Computed values

Crystal	System	Functional	Remark	Fermi contact coupling of 17O at the atom carrying the most spin, charge state +1 [MHz]
interstitial O near the interface of amorphous Al2O3 on amorphous SiO2	0.1 Å into the amorphous SiO2 from interface 2, bonded to 1 Al + 1 O at charge +1, bonded to 3 Al at charge -2	DFT-HSE06	one site in one model; this method missed its lab check	-55.6
O dangling bond (backed by one Si) with added F near the interface of SiO2 on the polar faces of 4H-SiC	3.3 Å deep in amorphous SiO2 measured from interface 1, SiO2 on the (0001) Si face of 4H-SiC	DFT-HSE06	one site in one model; the passivant doesn't stay bonded at the defect; the defect moves or rebonds away from this site; its depth differs with its charge; this method missed its lab check	-35.4